Calculated properties

| Crystal | Symmetry | System | Functional | Computed band-gap energy [eV] |
|---|---|---|---|---|
| intermetallic BaIn (0 1 0) | Cmcm, #63 | 18.7 Å film | SG4 | 0.00 |
| NaTaN$_2$ (sodium tantalum nitride) | I$\bar{4}$2d, #122 | (1 1 0) surface, 7.5 Å film | GW (G₀W₀@r²SCAN) | 2.33 |
| intermetallic Mo$_2$Ru$_3$Co | Cm, #8 | - | DFT (r2SCAN) | 0.00 |
| TiHf$_2$S$_4$Se$_2$ | C2/m, #12 | - | GW (G₀W₀@r²SCAN) | 1.21 |
| intermetallic Nb$_3$MoRu$_2$ | - | (010) surface slab, about 13 Å thick ({110} on the underlying cubic axes), with Ni for the outermost Ru | hybrid DFT (HSE06) | 0.00 |
| Cu3Au-type Ni$_3$Pt (3 1 1) | - | 4.3 Å film | HISS | 0.00 |
| Ru5Rh | Cm | (010) surface, 5.4 Å film | DFT (PBEsol) | 0.00 |
| La2Si2O7 | C2/m | (110) surface, 17.0 Å film | HISS | 6.05 |